Computed values

compound, symmetry, method, remark, formation enthalpy [eV/atom], experiment
La2Ir3CuAl4, P-4m2, optPBE-vdW, -, -0.8, -
IrSnSe4, P2/m, MACE-MPA-0 (machine-learned potential), doubtful: it includes the strain energy of another functional's geometry, -0.3, -
NbTiMoS6, P3m1, HSE06 hybrid DFT, doubtful: it includes the strain energy of another functional's geometry, -1.1, -
C2HgN2Se2, Cmce, vdW-DF-cx, -, 0.7, -
ScB3N4, Amm2, RPA@r2SCAN, -, -0.8, -
Zr3Pd2PtIn3, P-62m, r2SCAN meta-GGA, -, -0.7, -
Pd2AuAl, P4/mmm, SOGGA, -, -0.6, -
Sc5Sb4S, I4/m, r2SCAN+SOC, doubtful: it includes the strain energy of another functional's geometry, -1.3, -
SrCuSb, P6_3/mmc, DFT-LDA, doubtful: it includes the strain energy of another functional's geometry, -0.7, -
SnO, Pmn21, HSE06 hybrid DFT, doubtful: it includes the strain energy of another functional's geometry, -1.2, "SnO (romarchite, P4/nmm): formation enthalpy = -285.8 kJ/mol"
Cd2HgZnS4, Pm, r2SCAN meta-GGA, -, -0.7, -
NaCd2AlTe4, I-42m, DFT-LDA, doubtful: it includes the strain energy of another functional's geometry, -0.5, -
Zr4Ir4Si3Ge, Pm, PET-OMat-S (machine-learned potential), -, -1.1, -
Ag3Ga2InSeS5, P1, DFT (PBEsol), -, -0.5, -
Hf3Mn5Zn2, Amm2, DFT (PBEsol), doubtful, 0.0, -
rhombohedral EuOF, -, DFT (PBEsol), -, -3.4, -